SrCoPaO5 in C2/c, No. 15 by r2SCAN+U -> calculated bandgap energy 1.76 eV
KSbTe2S6 in R3, No. 146 by HSE -> calculated bandgap energy 1.62 eV
monoclinic CuNb2O6 in P21/c by HSE -> calculated bandgap energy 3.66 eV; vs expt.: CuNb2O6 (phase not stated): band gap = 1.9 eV (powder, p-type, solution combustion synthesis, calcined at 600 C)
CaCo4B4 in P42/n, No. 86 by r²SCAN -> calculated bandgap energy 0.00 eV
CaLa2VO6 in R-3, No. 148 by HSE -> calculated bandgap energy 2.85 eV
La2MgNi3P4 in P-4m2, No. 115 by r²SCAN -> calculated bandgap energy 0.00 eV
Sc2In4O9 in P-3c1 by HSE -> calculated bandgap energy 4.01 eV
Ba3MgSn2O9 in P-3m1, No. 164 by HSE -> calculated bandgap energy 0.00 eV
Ag6InF12 in R-3, No. 148 by HSE -> calculated bandgap energy 0.33 eV
RbNaPbCl6 in P312, No. 149 by HSE -> calculated bandgap energy 2.99 eV
LiTlPb2Cl6 in R3, No. 146 by HSE -> calculated bandgap energy 4.12 eV
CaRh2P2 in P3221, No. 154 by HSE -> calculated bandgap energy 0.42 eV
Ra2PtPuO6 in Fm-3m, No. 225 by HSE -> calculated bandgap energy 2.71 eV
Sr3USc2P6 in C2/m, No. 12 by r²SCAN -> calculated bandgap energy 0.86 eV
Zr2Pt2InBi in I-42d, No. 122 by HSE -> calculated bandgap energy 1.17 eV
CoRhIr2 in C2/m by r²SCAN -> calculated bandgap energy 0.00 eV
RbHg2InBr8 in P-1, No. 2 by r2SCAN+rVV10 -> calculated bandgap energy 2.25 eV
BaCuAs in P-6m2, No. 187 by HSE -> calculated bandgap energy 0.61 eV
Rb2CuTaS4 in Fddd, No. 70 by HSE -> calculated bandgap energy 3.42 eV
Ni5Rh5Pt2 in C2/m, No. 12 by r²SCAN -> calculated bandgap energy 0.00 eV
Ni3Pt in I4/mmm by r²SCAN -> calculated bandgap energy 0.00 eV
CsSb2 in C2/m, No. 12 by HSE -> calculated bandgap energy 0.32 eV
LaCe5N6 in C2/m by HSE -> calculated bandgap energy 0.00 eV
La4Sn2I3 in P-3m1, No. 164 by r2SCAN+rVV10 -> calculated bandgap energy 0.00 eV
NiAuBi in F-43m, No. 216 by HSE -> calculated bandgap energy 0.00 eV
Sc4CSe2 in Cmmm, No. 65 by r²SCAN -> calculated bandgap energy 0.00 eV
Mn4Ir7Ge6 in Im-3m, No. 229 by r²SCAN -> calculated bandgap energy 0.00 eV
Li4FeSbPo2O12 in P1, No. 1 by HSE -> calculated bandgap energy 1.72 eV
double perovskite Ca2MnWO6 by HSE -> calculated bandgap energy 3.07 eV
ScZr3Mo8 in R3m, No. 160 by r²SCAN -> calculated bandgap energy 0.00 eV
PdAuAl4 in P4/mmm, No. 123 by r²SCAN -> calculated bandgap energy 0.00 eV
C10H13NOS in P-1, No. 2 by HSE -> calculated bandgap energy 3.94 eV